First-principles data

ScIn$_{5}$N$_{6}$ (P31m) / r2SCAN+D3(BJ)-ATM / formation energy -0.4 eV per atom
AlGaYN$_{3}$ (Cm) / HSE06@PBE / computed smallest direct gap 3.778 eV
Nb$_{4}$TaN$_{5}$ (Amm2) / PET-MAD-S 1.6 (machine-learned potential) / volume 11 Å³ per atom
GaAlSc$_{2}$SiO$_{8}$ (Cm), (010) in-plane biaxial strain of +1% / PET-MAD-S 1.6 (machine-learned potential) / volume 11 Å³ per atom
Zn$_{2}$Hg$_{4}$Se$_{3}$Te$_{3}$ (Pm), (100) in-plane biaxial strain of +2% / PBEsol / volume 30 Å³ per atom
Pt$_{3}$SSe$_{5}$ (R3), (0001) in-plane biaxial strain of -1.5% / PBE+D3(BJ) / energy relative to the unstrained cell 5.358 meV/atom / mean in-plane stress, positive in tension -2.985 GPa
WTiO$_{5}$ (I4mm), under 6 GPa / PBE / volume 17 Å³ per atom
Ca2ScPO6 (I4/m) / PBE (remark: doubtful: it includes the strain energy of another functional's geometry) / formation energy -2.8 eV per atom